* Mo self-diffusion along the Σ13 (431)[-111] symmetric tilt grain boundary in bcc Mo: PBEsol (remark: the same calculation in r2SCAN missed its lab check) v_Mo migration energy, [-111] direction 0.90 eV, v_Mo migration energy, [2-57] direction 0.90 eV, Mo SIA migration energy along [-111] 0.47 eV, Mo SIA migration energy along [2-57] 0.47 eV